Formula	Theory	Shortest distance to an Al atom at the most stable adsorption site [Å]	Adatom z coordinate at its ground-state site, with the clean surface's topmost atom at z = 0 [Å]	Adatom spin moment magnitude (Hirshfeld) at the preferred adsorption site [Bohr magnetons]	Energy in the hcp hollow less that in the fcc hollow [eV]
platinum adatom on aluminum (111)	r2SCAN+rVV10	2.36	1.62	0.00	0.074